Computed values

r2SCAN+D3(BJ) run on Ga₈TaTe₇ (space group Pm), dopant pair: middle finished: near-Fermi-level density of states (DOS, window half-width ≈ 0.4 eV) = 0.286 states/eV per atom, pair interaction energy (negative = attractive) = -0.961 eV
mBEEF run on SrCuNiP₂ (space group I4̄m2), cobalt on the nickel site (Co_{Ni}), 1 out of 5 finished: near-Fermi-level density of states (DOS, window half-width ≈ 0.4 eV) = 0.375 states/eV per atom
LDA run on CuAl2-type iron digermanide, nickel on the germanium site (Ni_{Ge}), 1 out of 16 finished: near-Fermi-level density of states (DOS, window half-width ≈ 0.4 eV) = 0.644 states/eV per atom, electron spin polarization in an energy window around E_F = -24.05 %, total magnetic moment per cell = 9.36 μB, maximum spin magnetic moment on a single atom = 1.270 μB
r2SCAN run on TiCo₂Pt (space group P4/mmm) (remark: doubtful: a missing or small moment may come from starting with too little spin, or none) finished: near-Fermi-level density of states (DOS, window half-width ≈ 0.4 eV) = 0.785 states/eV per atom
BEEF-vdW run on Zr₆GaBi (space group Pm3̄), yttrium on the zirconium site (Y_{Zr}), 1 out of 24 finished: near-Fermi-level density of states (DOS, window half-width ≈ 0.4 eV) = 1.228 states/eV per atom
r2SCAN run on Mg₃Zn₈Ga (space group Cm) finished: near-Fermi-level density of states (DOS, window half-width ≈ 0.4 eV) = 0.267 states/eV per atom
AM05 run on Pt₅In (space group P6̄2m), cobalt on the platinum site (Co_{Pt}) (next to 3 In and 9 Pt), dopant: Co, 20% finished: near-Fermi-level density of states (DOS, window half-width ≈ 0.4 eV) = 1.024 states/eV per atom, electron spin polarization in an energy window around E_F = -49.34 %, total magnetic moment per cell = 2.119 μB, maximum spin magnetic moment on a single atom = 1.758 μB
r2SCAN+SOC run on Al₄Ta₂C₅ (space group C2/m), neutral missing aluminum atom (v_{Al}) (4-fold site), 33-atom supercell finished: near-Fermi-level density of states (DOS, window half-width ≈ 0.4 eV) = 0.281 states/eV per atom
HSE06 run on Sr₇In₃O₂ (space group P2/m) finished: near-Fermi-level density of states (DOS, window half-width ≈ 0.4 eV) = 0.340 states/eV per atom
r2SCAN-L run on Ta4W3Ir (space group Pmmm), Zr substituting for Ta (next to 2 Ir and 6 W), 1 in 16 finished: near-Fermi-level density of states (DOS, window half-width ≈ 0.4 eV) = 0.543 states/eV per atom
r2SCAN run on omega-phase titanium, substitutional zirconium (Zr_{Ti}) (14-fold site), 1 out of 36 finished: near-Fermi-level density of states (DOS, window half-width ≈ 0.4 eV) = 1.041 states/eV per atom
r2SCAN run on YRh₂PdGa₄ (space group R3̄m), neutral gallium-on-palladium antisite (Ga_{Pd}), 32-atom supercell finished: near-Fermi-level density of states (DOS, window half-width ≈ 0.4 eV) = 0.425 states/eV per atom
PBEsol run on Zr₄PtCu (space group P4/mmm) finished: near-Fermi-level density of states (DOS, window half-width ≈ 0.4 eV) = 0.724 states/eV per atom
v2-sregTM run on NbMoPt₂Al₄ (space group Pmm2), neutral missing platinum atom (v_{Pt}) (next to 6 Al, 2 Mo, 2 Nb and 2 Pt), 32-atom supercell finished: near-Fermi-level density of states (DOS, window half-width ≈ 0.4 eV) = 0.554 states/eV per atom
optB88-vdW run on Hf₂CuZn₆ (space group P3̄m1), neutral zinc-on-hafnium antisite (Zn_{Hf}), 27-atom supercell finished: near-Fermi-level density of states (DOS, window half-width ≈ 0.4 eV) = 0.527 states/eV per atom
r2SCAN run on Ca₂InGa₃Al₄ (space group P4̄m2) finished: near-Fermi-level density of states (DOS, window half-width ≈ 0.4 eV) = 0.249 states/eV per atom